Calculated properties

compound	space group	case	functional	remark	result
WAlO4	Cmmm	tantalum substituting for tungsten, 1 of 4 replaced	WC	doubtful: it includes the strain energy of another functional's geometry	ΔE_sub -2.67 eV
YZr3N4	Pm-3m	neutral nitrogen vacancy (next to 6 Zr), 32-atom supercell, referenced to the pure elements	PBEsol	doubtful	ΔE_f 3.47 eV
SrSn4(110) slab	Cmcm	13.7 Å thick	PET-MAD-S 1.6 (machine-learned potential)	-	surface energy per unit area 0.50 J/m2
MgCd2SeTe2	P3m1	Sb substituting for Te (site 4 of 4), 1 in 12	HSE06	doubtful: the run may have ended in a false, metastable or unconverged electronic or spin state	theoretical largest energy gap near the Fermi level 0.967 eV; total spin magnetic moment of the cell 0.000 μ_B; largest on-site spin moment 0.000 μ_B